Task: estimate the PET-MAD-S 1.6 (machine-learned potential) result for Ba2PbS3 in P-3m1 (remark: without LO-TO splitting).
Answer: highest zone-center phonon frequency 240 cm-1

Task: estimate the MACE-MPA-0 (machine-learned potential) result for tetragonal Ag₂CdZrO₄ in I4̄ (remark: without LO-TO splitting).
Answer: highest zone-center phonon frequency 655 cm-1

Q: What does r²SCAN give for HgCd2Zn3Te6 in P3m1 (remark: without LO-TO splitting)?
A: The highest zone-center phonon frequency is 189 cm-1.

Task: estimate the MACE-MPA-0 (machine-learned potential) result for Co2Al2Si in P-3m1 (+2% uniaxial strain along [0001]) (remark: without LO-TO splitting).
Answer: highest zone-center phonon frequency 344 cm-1

Task: estimate the PET-OMat-S (machine-learned potential) result for orthorhombic HfZrSi in Ima2 (remark: without LO-TO splitting).
Answer: highest zone-center phonon frequency 334 cm-1

Task: estimate the r²SCAN result for trigonal Al₃PAs₂ in P3m1 (-1% [11̄00] uniaxial strain) (remark: without LO-TO splitting).
Answer: highest zone-center phonon frequency 437 cm-1

Task: estimate the r²SCAN result for orthorhombic Zn₆S₅Se in C222 (remark: without LO-TO splitting).
Answer: highest zone-center phonon frequency 328 cm-1

Q: What does GGA-PBEsol give for monoclinic Li₄HCl₂Br in P2/m (remark: without LO-TO splitting)?
A: The highest zone-center phonon frequency is 715 cm-1.

Task: estimate the GGA-PBEsol result for Pb3ZnSe4 in I-42m (remark: without LO-TO splitting).
Answer: highest zone-center phonon frequency 171 cm-1

Q: What does PET-OMat-S (machine-learned potential) give for tetragonal CaZn₄Si₃ in P4/mmm (remark: without LO-TO splitting)?
A: The highest zone-center phonon frequency is 421 cm-1.

Q: What does rVV10 give for monoclinic BF₂ in P2₁/c (under 1 GPa) (remark: without LO-TO splitting)?
A: The highest zone-center phonon frequency is 1366 cm-1.

Task: estimate the GGA-PBEsol result for Sn2CSi in C2 (remark: without LO-TO splitting).
Answer: highest zone-center phonon frequency 1094 cm-1

Q: What does GGA-PBEsol give for Ag2YGaSe4 in I-4 (remark: without LO-TO splitting)?
A: The highest zone-center phonon frequency is 235 cm-1.

Q: What does GGA-PBEsol give for rhombohedral TaW₂B₆ in R3̄m (-1.5% [112̄0] uniaxial strain) (remark: without LO-TO splitting)?
A: The highest zone-center phonon frequency is 926 cm-1.

Q: What does SevenNet-l3i5 (machine-learned potential) give for cubic Cs₂AgPbF₆ in Fm3̄m (remark: without LO-TO splitting)?
A: The highest zone-center phonon frequency is 237 cm-1.

Q: What does r²SCAN give for monoclinic ordered Ga₀.₆In₀.₄P₀.₈Sb₀.₂ in Cm (remark: without LO-TO splitting)?
A: The highest zone-center phonon frequency is 363 cm-1.

Q: What does GGA-PBEsol give for rhombohedral Sc₃C in R3̄m (remark: without LO-TO splitting)?
A: The highest zone-center phonon frequency is 484 cm-1.

Task: estimate the r²SCAN result for rhombohedral tantalum(II) oxide in R3̄m (under 4 GPa) (remark: without LO-TO splitting).
Answer: highest zone-center phonon frequency 368 cm-1

Q: What does r²SCAN give for tetragonal MgCu₂SnTe₄ in I4̄2m (remark: without LO-TO splitting)?
A: The highest zone-center phonon frequency is 270 cm-1.

Task: estimate the GGA-PBEsol result for tetragonal BaMg₃La₂ in P4/mmm (-3% [110] uniaxial strain) (remark: without LO-TO splitting).
Answer: highest zone-center phonon frequency 213 cm-1

Task: estimate the GGA-PBEsol result for monoclinic Na₂YBiTe₃Se in Pm (under biaxial strain of -2% in the (010) plane) (remark: without LO-TO splitting).
Answer: highest zone-center phonon frequency 183 cm-1

Task: estimate the r²SCAN result for LaCoPoO6 in P312 (+4.5% biaxial strain in the (0001) plane) (remark: without LO-TO splitting).
Answer: highest zone-center phonon frequency 634 cm-1

Task: estimate the HSE06 result for TaCu2In in Fm-3m (+1% biaxial strain in the (110) plane) (remark: without LO-TO splitting).
Answer: highest zone-center phonon frequency 184 cm-1

Q: What does PET-OMat-S (machine-learned potential) give for RbNaCu2Se2 in P-3m1 (remark: without LO-TO splitting)?
A: The highest zone-center phonon frequency is 183 cm-1.

Q: What does HSE06 give for monoclinic Ag₂Al in P2₁/m (remark: without LO-TO splitting)?
A: The highest zone-center phonon frequency is 254 cm-1.

Q: What does PET-OMat-S (machine-learned potential) give for TiAl3-type Pd₃In in I4/mmm (+2.25% [110] uniaxial strain) (remark: without LO-TO splitting)?
A: The highest zone-center phonon frequency is 189 cm-1.

Q: What does HSE03 give for hexagonal BaRh in P6₃/mmc (remark: without LO-TO splitting)?
A: The highest zone-center phonon frequency is 293 cm-1.

Q: What does GGA-PBEsol give for Heusler ScCu₂In (under biaxial strain of +2% in the (001) plane) (remark: without LO-TO splitting)?
A: The highest zone-center phonon frequency is 241 cm-1.

Task: estimate the GGA-PBEsol result for Ga2Al3P5 in I-4m2 (at 3 GPa) (remark: without LO-TO splitting).
Answer: highest zone-center phonon frequency 482 cm-1

Q: What does optPBE-vdW give for tetragonal Ba₂SrNP in P4/mmm (remark: without LO-TO splitting)?
A: The highest zone-center phonon frequency is 180 cm-1.

Q: What does LDA give for rhombohedral Sn₂Te₃ in R3̄m (remark: without LO-TO splitting)?
A: The highest zone-center phonon frequency is 166 cm-1.

Q: What does r²SCAN give for GaAlAs2 in Pmn21 (remark: without LO-TO splitting)?
A: The highest zone-center phonon frequency is 359 cm-1.